DFT results

compound, case, method, remark, result
reaction Rh(EtCp)(cod)* → Rh(cyclo[CH2CH2CHCHCH2CHCHCH])(EtCp)* + H* on Rh(111) precovered with 5.7 CO per nm², "1.57 nm² cell, cod: 1,5-cyclooctadiene", harmonic transition-state theory on rev-vdW-DF2, "this method missed its lab check on clean surfaces' barriers; the barrier may be too high, as the path starts above the reactants' lowest state; may be too fast, as any rise to the separated fragments isn't counted", "log10(k_1/s⁻¹), forward step, T = 200 °C 4.5; log10(k_1/s⁻¹), forward step, T = 300 °C 6.1; log10(k_1/s⁻¹), forward step, T = 400 °C 7.2"
reaction AlI3* → AlI2* + I* on Al-terminated θ-CuAl2(001) precovered with 2.2 acac per nm², "1.83 nm² cell, acac: acetylacetonate", harmonic transition-state theory on r²SCAN+rVV10//rev-vdW-DF2, "the same calculation in rev-vdW-DF2 missed its lab check on clean surfaces' barriers; the layer rearranges into a higher form than its reference, and a lower one may exist; the layer has a lower arrangement that the search missed; the surface itself rearranges; may be too fast, as any rise to the separated fragments isn't counted", "log10(k_1/s⁻¹), forward step, T = 200 °C 10.3; log10(k_1/s⁻¹), forward step, T = 300 °C 10.7; log10(k_1/s⁻¹), forward step, T = 400 °C 11.1"
reaction Cu(Me-amd)* → Cu* + Me-amd* on Al/Cu-terminated η2-CuAl(001) (axes b < c < a), "Me-amd: N,N'-dimethylacetamidinate", harmonic transition-state theory on rev-vdW-DF2, this method missed its lab check on barriers, "log10(k_1/s⁻¹), forward step, T = 200 °C 7.9; log10(k_1/s⁻¹), forward step, T = 300 °C 8.8; log10(k_1/s⁻¹), forward step, T = 400 °C 9.4; log10 of the reverse rate constant in s⁻¹ at 300 °C, per site at unit coverages 5.8; log₁₀ of the surface reaction probability per collision from the gas phase at 300 °C 0.0"
CH3CNCH3* dissociation to CH3CNCH2* and H* on NiSi(010) with mixed Ni/Si termination (indexed with b < a < c), -, harmonic transition-state theory on rev-vdW-DF2, this method missed its lab check on barriers, "log10(k_1/s⁻¹), forward step, T = 200 °C 4.2; log10(k_1/s⁻¹), forward step, T = 300 °C 5.5; log10(k_1/s⁻¹), forward step, T = 400 °C 6.5; log10 of the reverse rate constant in s⁻¹ at 300 °C, per site at unit coverages 6.9"
Al(CH2CHCH2)(C2H5)(ads) → Al(CH2CHCH2)(ads) + C2H5(ads) on NiAl(100) with Al termination, -, harmonic transition-state theory on RPBE//rev-vdW-DF2, "the barrier may be far too high, as the path may not begin at the reactant's lowest pose", "log10(k_1/s⁻¹), forward step, T = 200 °C -1.1; log10(k_1/s⁻¹), forward step, T = 300 °C 1.2; log10(k_1/s⁻¹), forward step, T = 400 °C 2.8; log10 of the reverse rate constant in s⁻¹ at 300 °C, per site at unit coverages 1.8"
dissociation of adsorbed MoO2Cl2 into adsorbed MoO2Cl and Cl on NH-precovered Mo(321) (12.6 NH per nm²), surface cell area 1.11 nm², harmonic transition-state theory on RPBE//rev-vdW-DF2, "a bond is so stretched that an adsorbate may be little more than its pieces; it may split as it lands; the saddle has no imaginary mode on a rigid slab; may be too fast, as any rise to the separated fragments isn't counted", "log10(k_1/s⁻¹), forward step, T = 200 °C 12.9; log10(k_1/s⁻¹), forward step, T = 300 °C 12.8; log10(k_1/s⁻¹), forward step, T = 400 °C 12.7"
"SiCl4* → SiCl3* + Cl* on I-precovered, Si-terminated tetragonal MoSi2(112) (5.6 I/nm²)", surface cell area 1.24 nm², harmonic transition-state theory on RPBE//rev-vdW-DF2, "the surface itself rearranges; the barrier may be too high, as the path starts above the reactants' lowest state; the layer rearranges into a higher form than its reference, and a lower one may exist; the search may have missed a lower arrangement of the layer; may be too fast, as any rise to the separated fragments isn't counted; the reactant is unbound in this method, so this means little", "log10(k_1/s⁻¹), forward step, T = 200 °C -27.6; log10(k_1/s⁻¹), forward step, T = 300 °C -20.7; log10(k_1/s⁻¹), forward step, T = 400 °C -15.8"
conversion of adsorbed TiF4 and adsorbed SiH3 into adsorbed TiF3 and adsorbed SiH3F on Si/Ti-terminated Ti5Si3(0001), -, harmonic transition-state theory on RPBE//rev-vdW-DF2, "the program warned about an electronic state; only an estimate, as no saddle converged", "log10 of the forward rate constant in s⁻¹ at 200 °C, per site at unit coverages 6.3; log10 of the forward rate constant in s⁻¹ at 300 °C, per site at unit coverages 7.5; log10 of the forward rate constant in s⁻¹ at 400 °C, per site at unit coverages 8.3; log10 of the reverse rate constant in s⁻¹ at 300 °C, per site at unit coverages 5.0"